First-principles data

PtPd3Ge4 in Pm | SevenNet-l3i5 (machine-learned potential) | shear modulus (Hill average): 23.83 GPa | Young's modulus (Hill average): 66.87 GPa | Poisson's ratio (Hill average): 0.403 | longitudinal speed of sound in a polycrystal: 3.837 km/s | transverse speed of sound in a polycrystal: 1.548 km/s | elastic Debye temperature: 203.8 K
Cd3Be2Se5 in Imm2 | PET-OMAD-S (machine-learned potential) | shear modulus (Hill average): 23.94 GPa | Young's modulus (Hill average): 63.27 GPa | Poisson's ratio (Hill average): 0.322 | longitudinal speed of sound in a polycrystal: 4.101 km/s | transverse speed of sound in a polycrystal: 2.103 km/s | elastic Debye temperature: 246.5 K